- amorphous Ga-Zn oxide (Ga:Zn = 1:5), O atom (neighbours Ga at 2.03 Å (which has 5 O), Zn at 2.03 Å (4 O), Zn at 2.07 Å (4 O), Zn at 2.12 Å (4 O)), defect-free, quenched sample 6: HSE06 ΔSCF on r2SCAN geometries (remark: not checked against measurements; a learned potential made the glass) O 1s XPS binding energy shift vs. the mean over O atoms in the defect-free film -0.04 eV
- BN (F-43m), B on N's site, net spin 0 μB at charge +2 and 1 μB at charge +1: HSE (remark: the spin is unsure; such values missed their lab check) FWHM at 0 K of the luminescence from electron capture by a centre of charge +2 0.58 eV
- amorphous In-Zn-O with In:Zn = 1:5, Zn atom (bonded to 4 O; 3.50 Å from the defect) at an O vacancy holding one H (charge -1; as H on metal; the missing O was bonded to 4 Zn; nearest metals Zn at 1.7 Å, Zn at 1.8 Å, Zn at 1.9 Å, Zn at 2.1 Å and Zn at 3.2 Å): HSE06 on r2SCAN geometries (remark: such values missed their lab check; a learned potential made the glass; it may ionize in a larger cell; metals trap two of the electrons, and in HSE06 such forms are almost never as stable as charge +1; the sign means little, as η is near 1) nuclear quadrupole coupling constant C_Q of ⁶⁷Zn 12.9 MHz
- OH-terminated amorphous Al2O3 (7.2 OH nm⁻²), C atom (in a molecule with no bond to the surface; bonded to H, 2 C and Ru; one of 5 alike) of intact adsorbed (2,4-dimethylpentadienyl)(ethylcyclopentadienyl)ruthenium, coverage 0.90 per nm²: HSE06 ΔSCF on r2SCAN+rVV10 geometries (remark: not checked against measurements; one small patch, and a learned potential made the glass; the surface is metastable, as it has a lower form) core-level C 1s binding-energy shift (relative to C bonded to H, 2 C and Ru in gaseous Ru(EtCp)(dmpd), a mean over 5 such atoms) -0.21 eV
- c-In2O3, interstitial fluorine atom paired with molybdenum replacing indium, charge 0, spin 1, on the In site with 6 O at a mean 2.19 Å, about C1 symmetry, nucleus: O with 1 Mo at 1.96 Å and 2 In at 2.10 to 2.17 Å, 1.96 Å from the atom with the most spin: DD-PBE0 on HSE06 geometries isotropic part of the ¹⁷O hyperfine tensor -0.78 MHz, ¹⁷O anisotropic hfi parameter (A∥ − a)/2 -2.80 MHz, ¹⁷O quadrupole coupling constant 3.89 MHz, Voronoi spin population of the atom 0.042 electrons
- (100)-oriented molybdenum with 15.2 × 10¹⁴ nitrogen atoms/cm² added to its bare surface, recoil ejection of N from the surface, kick along the outward normal to the N atom, which has 3 N-Mo bonds to the surface and is outermost, 0.79 nm² cell at 0 K, one trajectory after a recoil of 8.299 eV: r2SCAN molecular dynamics kinetic energy of N along the surface normal at t = 5.23 fs 6.44 eV, kinetic energy of N along the surface normal at t = 11.76 fs 3.17 eV, kinetic energy of N along the surface normal at t = 21.47 fs 1.40 eV, kinetic energy of N along the surface normal at t = 32.94 fs 0.78 eV, kinetic energy of N along the surface normal at t = 52.46 fs 0.45 eV
- amorphous SiO2 with a surface F coverage of 4.1 nm⁻², etch step (*O)2SiF2 + NF3(g) → (*O)SiF3 + *ONF2 (NF3 breaking the Si-O back bond), at the Si that starts bonded to F at 1.56, F at 1.58, O at 1.60 and O at 1.61 Å, whose 1.61 Å bond breaks, 1.45 nm² cell: HSE06-D3(BJ)//r2SCAN+rVV10 (remark: its electronic state is in doubt; one edge is a state of the slab's back; one patch of a glass that a learned potential made; one site of one small amorphous model; the surface is metastable, as it has a lower form) computed thin-slab energy gap at the reaction saddle point, taking surface states into account 1.02 eV
- amorphous In-Ga-Zn oxide (In:Ga:Zn = 3:2:1), O atom (neighbours Ga at 1.91 Å (which has 5 O), Zn at 1.97 Å (4 O), Ga at 1.98 Å (4 O), In at 2.23 Å (6 O); 2.34 Å from the defect) at an O vacancy (charge 0; the missing O was bonded to 1 In, 2 Ga and 1 Zn; nearest metals In at 1.6 Å, Ga at 1.6 Å, Ga at 2.7 Å, Zn at 3.1 Å and Ga at 3.2 Å), 1 eV broadening, energy scale calibrated to ZnO's measured peak: LAK with a full core hole on r2SCAN geometries (remark: not checked against measurements; a learned potential made the glass; the structure isn't a minimum in HSE06) maximum cross-section σ_max of the 1st of 3 O K-edge absorption peaks 1.20 Mb, O K-edge absorption cross section at the 2nd of 3 peaks 0.73 Mb, peak absorption cross section σ_peak at the oxygen K edge (3rd peak out of 3) 0.80 Mb
- (0001)-oriented wurtzite Al0.67Sc0.33N between shorted (111)-oriented aluminum electrodes, 8 cation planes thick, ordered alloy with zigzag chains of the rarer cation, fcc Al strained to fit the film, abrupt single-domain model, polarized from bottom to top, with one N vacancy in the layer of cation plane 5 from the bottom, one per 55 Å², neutral cell: LDA on r2SCAN+rVV10 geometries (remark: not checked against measurements; an electrode reconstructed) vacancy formation energy E_f (N2 reference at 0 K, no correction) 4.86 eV
- 4H-SiC (P63mc), Ge on Si's site next to O on C's site, 4H polytype, charge +1, spin 1/2, on the hexagonal site of C and the quasi-cubic site of Si, about Cs symmetry, nucleus: Ge with 3 C at 1.93 Å, part of the defect and with the most spin: DD-PBE0 on HSE06 geometries (remark: the isotropic part lacks core polarization) isotropic ⁷³Ge hyperfine constant -182 MHz, ⁷³Ge anisotropic hf coupling A_aniso (A∥ = A_iso + 2A_aniso) -25.7 MHz
- Mg/Zr co-doped rocksalt AlN with 12.5% Mg and 12.5% Zr on the cation sites, stress-free, one quasi-random Al36Mg6Zr6N48 cell: HSE06 on r2SCAN+rVV10 geometries (remark: the same calculation in r2SCAN+rVV10 missed its lab check) total energy difference with respect to the wurtzite phase 149.4 meV per formula unit
- the gas-phase ligand exchange TaH(CH3)2Cl2 + AlH3 → TaH2(CH3)Cl2 + AlH2(CH3): CCSD(T)//ωB97X-D3(BJ) (remark: not checked against measurements) enthalpy change of the reaction at 298 K 7.4 kJ/mol
- Zn_Hf near the a-HfO2/a-InGa3Zn2O8 interface, 1.0 Å into the amorphous HfO2 from interface 1, at a site bonded to 5 O: HISS (remark: one site in one model; shallow levels aren't counted) q(E_F = E_VBM), a-InGa3Zn2O8 1 e, most stable charge state when E_F lies at the CBM of a-InGa3Zn2O8 -2 e
- one O atom on free-standing monolayer 1H-WSe2 with one Se vacancy in the upper face: HSE06-D3(BJ) on r2SCAN+rVV10 geometries (remark: r2SCAN+rVV10 missed the one such barrier measured; the highest hop lies on one face, not in the crossing; partly strain, at r2SCAN+rVV10's lattice constant) transition-state energy E_TS for penetration (isolated-atom reference) -0.51 eV, energy relative to ½ O2 at the transition state for passing through 2.17 eV, transition-state energy for passing through, relative to an adatom on the pristine sheet 1.66 eV
- zircon-type HfSiO4, nitrogen replacing oxygen paired with aluminum replacing silicon, charge +3, spin 1/2, about C1 symmetry, nucleus: Hf with 8 O at 2.00 to 2.41 Å, 3.29 Å from the atom with the most spin: DD-PBE0 on HSE06 geometries Voronoi spin population of the atom 0.015 electrons
- amorphous In-Ga-O with In:Ga = 1:5, Ga atom (bonded to 4 O; 2.76 Å from the defect) at an O vacancy (charge 0; the missing O was bonded to 4 Ga; nearest metals Ga at 1.9 Å, Ga at 1.9 Å, Ga at 2.4 Å, Ga at 2.8 Å and Ga at 3.1 Å): r²SCAN (remark: such values missed their lab check; a learned potential made the glass; includes a lasting rearrangement of the glass) ⁷¹Ga quadrupole coupling constant (C_Q) -11.0 MHz, η (EFG) 0.74